We ran r2SCAN+rVV10 on mercury cadmium zinc selenide (HgCd<sub>2</sub>ZnSe<sub>4</sub>) [I-42m] (temperature: 400) and found that its lattice thermal conductivity along [001] at 400 K obtained by solving the BTE with r2SCAN force constants is 1.00 W/(m·K). When lanthanum gallium aluminum oxide (La<sub>2</sub>GaAlO<sub>6</sub>) [P2<sub>1</sub>/c] (temperature: 400) is calculated with DFT-r2SCAN, the lattice thermal conductivity along [001] at 400 K obtained by solving the BTE with r2SCAN force constants is 4.33 W/(m·K).